Computed values

compound & case & theory & remark & result \\
\hline
interstitial H in amorphous Ga-Zn oxide (Ga:Zn = 1:1) & 162-atom sample no. 5, Fermi level at the conduction band minimum, against ½H2 & DD-PBE0 & a learned potential made the glass; not checked against measurements & site-minimum formation energy, charge +1 0.19 eV; formation energy at the most stable site in charge state -1 (hydride only at charge -1) -0.37 eV; formation energy of a hydroxyl with two nearby trapped electrons at the most stable site in charge state -1 -0.68 eV \\
interstitial H in amorphous InGaZnO4 (cooled at 3 K/ps) & 168-atom sample no. 5, Fermi level at the conduction band minimum, against ½H2 & HSE06 (relaxed in HSE06) & a learned potential made the glass; not checked against measurements; includes a lasting rearrangement of the glass & formation energy of a hydroxyl with two nearby trapped electrons at the most stable site in charge state -1 0.45 eV \\
an O vacancy in amorphous In-Ga-Zn oxide (In:Ga:Zn = 3:2:1) & mean over samples, Fermi level at the conduction band minimum, against ½O2 & HSE06 (relaxed in HSE06) & a learned potential made the glass; not checked against measurements & site-minimum formation energy, charge +2 2.01 eV; site-minimum formation energy, charge 0 2.31 eV \\
oxygen vacancy in amorphous In–Ga–Zn–O (In:Ga:Zn = 10:1:1) & 177-atom sample no. 3, Fermi level at the conduction band minimum, against ½O2 & HISS & a learned potential made the glass; not checked against measurements & site-minimum formation energy, charge 0 2.58 eV \\
hydrogen interstitial (H_i) in a-In-Ga-Zn-O with In:Ga:Zn = 4:1:1 & 174-atom sample no. 7, Fermi level at the conduction band minimum, against ½H2 & DD-PBE0 & a learned potential made the glass; not checked against measurements & formation energy at the most stable site in charge state -1 (hydride only at charge -1) 0.25 eV \\
hydrogen interstitial (H_i) in a-In-Ga-Zn-O with In:Ga:Zn = 1:1:4 & 156-atom sample no. 3, Fermi level at the conduction band minimum, against ½H2 & DD-PBE0 & a learned potential made the glass; not checked against measurements & site-minimum formation energy, charge +1 -0.55 eV; formation energy at the most stable site in charge state -1 (hydride only at charge -1) 0.26 eV; formation energy of a hydroxyl with two nearby trapped electrons at the most stable site in charge state -1 0.13 eV \\
hydrogen interstitial in a-In$_2$O$_3$ & 180-atom sample no. 7, Fermi level at the conduction band minimum, against ½H2 & HSE06 hybrid DFT & a learned potential made the glass; not checked against measurements & formation energy at the most stable site in charge state -1 (hydride only at charge -1) 1.23 eV \\
interstitial H in amorphous Ga-Zn oxide (Ga:Zn = 5:1) & 174-atom sample no. 6, Fermi level at the conduction band minimum, against ½H2 & HSE06 (relaxed in HSE06) & a learned potential made the glass; not checked against measurements & site-minimum formation energy, charge +1 -0.80 eV; formation energy at the most stable site in charge state -1 (hydride only at charge -1) 0.09 eV \\